Computed values

crystal, symmetry, case, theory, remark, result
Mo3Si, Pm-3n, "dissolved Os, rich limits set by the pure elements or spontaneous vacancies, ignoring other compounds", RPBE on r²SCAN geometries, the same calculation in r2SCAN missed its lab check; this route is in doubt, "equilibrium activation energy for diffusion by the Mo vacancy mechanism, relative to its most stable site (Mo-rich limit) 4.75 eV; Q (V_Mo mechanism, equilibrium, Si-rich, from the most stable site) 3.95 eV"
AlMo3, "Pm-3n, #223", "Li impurity, rich limits from the elemental reference phases or the onset of spontaneous vacancy formation, neglecting secondary compound phases", PBEsol on r²SCAN geometries, the same calculation in r2SCAN missed its lab check; this route is in doubt, "equilibrium activation energy for diffusion by the Mo vacancy mechanism, relative to its most stable site (Mo-rich limit) 6.75 eV; Q (V_Mo mechanism, equilibrium, Al-rich, from the most stable site) 5.68 eV"